{"compound": "Si-I", "system": "substitutional sulfur impurity complexed with a substitutional nitrogen impurity, μ_tot(q = +1) = 0 μB, μ_tot(q = 0) = 1 μB", "method": "HSE06", "remark": "depends on the cell's size", "(+/0) donor level above the valence band [eV]": 1.07, "(+/0) donor level below the conduction band [eV]": 0.07}